We ran DFT-r2SCAN on the recoil ejection of H from the surface of Si(100)-(2×1), with one H on each dimer atom, then modified (added HCl: 5.1 per nm²) (kick along the outward normal to the H atom, which has 1 H-Si bond to the surface and lies 1.55 Å below the highest atom, 1.18 nm² cell at 0 K) and found that its interatomic distance in the H–Si bond to the surface before momentum transfer is 1.48 Å and its q(H) of the kicked atom (Bader partitioning, before recoil) is -0.62 e.